DFT results

1. CsLi2TeCl (space group I4mm, no. 107): r²SCAN+rVV10 Cl quadrupolar coupling constant CQ (absolute value) 6.40 MHz, highest zero-field quadrupole resonance frequency of the Cl nuclei 3.20 MHz
2. perovskite GdMnO3: r²SCAN+U energy separation between the spin-up and spin-down valence band maxima 1.65 eV, CBM offset between the two spin channels 1.94 eV